According to r²SCAN+rVV10, Pm-3m LuPd(110) on P-3m1 SnSe2(0001) has a shortest distance across of 2.45 Å and an interface dipole of -1.93 eV.
According to a dielectric-dependent hybrid + spin-orbit coupling, the BaTiO3–Na0.5K0.5NbO3 heterointerface (substrate: PbTi0.5Ge0.5O3(001)) has a hole barrier from the first layer into the second of 0.369 eV, a computed first layer's gap of 3.201 eV and a computed second layer's gap of 3.146 eV.
At the r²SCAN+rVV10 with HSE06 band edges level, F-43m ZnS (100) covered by Cm AlGa3N4 (010) [wurtzite (11-20)] shows a valence offset (film less substrate) of 0.13 eV and a conduction offset (film less substrate) of 0.46 eV.
According to r²SCAN with HSE06 band edges, TaNi2Ga deposited on diamond (111) (remark: this method failed its lab check) has an electron barrier of 4.17 eV and a hole barrier of 1.12 eV.
According to r²SCAN+rVV10, Hf(0001) on SnO(001) (litharge structure) has a spacing of 2.55 Å.
At the r²SCAN+rVV10 level, P-4m2 AlInAs2(001) [zincblende (100)] on C2/m AlNbO4(001) shows a work of separation of 0.51 J/m², a shortest distance across of 2.36 Å and an interface dipole of 0.60 eV.
According to r²SCAN+rVV10 with HSE06 band edges, R-3 CaPdF6 (01-12) covered by I41/amd YPO4 (110) has a valence offset (film less substrate) of 1.23 eV and a conduction offset (film less substrate) of 4.67 eV.
According to r²SCAN+rVV10 with HSE06 band edges, arsenene on SnS2 (remark: this method failed a lab check: barrier for holes) has a hole barrier from the lower sheet into the upper of -1.707 eV.